{"compound": "trigonal TlPbGaF6", "space_group": "P3, trigonal", "method": "HSE06", "remark": "doubtful: it relaxed to a cell whose proportions differ from the given one's by over 8%", "calculated minimum direct energy gap [eV]": 6.162}
{"compound": "cubic Ba2IrNiO6", "space_group": "Fm-3m, cubic", "system": "(001)-plane biaxial strain: +3%", "method": "HSE06", "remark": "doubtful: two programs disagree under PBEsol", "E(ε) − E(0) [meV atom⁻¹]": 14.27, "avg. in-plane stress (+ = tension) [GPa]": 5.529}
{"compound": "tetragonal AgCuZn2", "space_group": "P4/mmm, tetragonal", "method": "HSE06", "electronic density of states near the Fermi level (within about 0.2 eV) [states/eV per atom]": 0.197, "average vF [10⁵ m/s]": 13.92}
{"compound": "hexagonal Nb4SeS3", "space_group": "P-6m2, hexagonal", "method": "PET-OMAD-S (machine-learned potential)", "Voigt–Reuss–Hill shear modulus [GPa]": 72.85, "Young's modulus (Voigt–Reuss–Hill average) [GPa]": 190.4, "elastic stiffness coefficient c11 [GPa]": 217.2, "elastic stiffness coefficient c12 [GPa]": 114.4, "elastic stiffness coefficient c13 [GPa]": 138.5, "elastic stiffness coefficient c33 [GPa]": 286.2}
{"compound": "tetragonal LiAg3I4", "space_group": "I-42m, tetragonal", "system": "+3% biaxial strain in (001), no Poisson relaxation", "method": "HSE06", "calculated VBM–CBM gap [eV]": 3.02}
{"compound": "Cd7S2Se2Te3", "space_group": "R3m", "system": "on the lattice of Hg7S2Se2Te3", "method": "GGA-PBEsol", "average nearest-neighbor distance [Å]": 2.648, "average distance from the Cd site to its 4 nearest neighbors [Å]": 2.700}
{"compound": "tetragonal Ge3Si11", "space_group": "I-4m2, tetragonal", "method": "GGA-PBEsol", "remark": "doubtful", "me* [m_e]": 0.27}
{"compound": "rhombohedral GeSbTe3", "space_group": "R3m, rhombohedral", "system": "ε_[1-100] = -0.8%, uniaxial", "method": "LDA", "lowest zone-centre optic mode frequency (negative when imaginary) [cm-1]": 49.02}
{"compound": "tetragonal ScAg5", "space_group": "P4/mmm, tetragonal", "method": "GGA-PBEsol", "electronic density of states near the Fermi level (within about 0.2 eV) [states/eV per atom]": 0.427, "elastic stiffness coefficient c11 [GPa]": 106.7, "elastic stiffness coefficient c12 [GPa]": 115.4, "elastic stiffness coefficient c13 [GPa]": 98.75, "elastic stiffness coefficient c33 [GPa]": 129.9, "elastic stiffness coefficient c44 [GPa]": 50.94}
{"compound": "trigonal PtAg2CuAl4", "space_group": "P3m1, trigonal", "method": "vdW-DF-C09", "electronic density of states near the Fermi level (within about 0.2 eV) [states/eV per atom]": 0.183}
{"compound": "MoWOF8", "space_group": "Cm", "method": "MS2", "magnetic moment [μ_B/atom]": 0.18}
{"compound": "orthorhombic AgIn2NiSb2", "space_group": "F222, orthorhombic", "method": "LDA", "electronic density of states near the Fermi level (within about 0.4 eV) [states/eV per atom]": 0.477}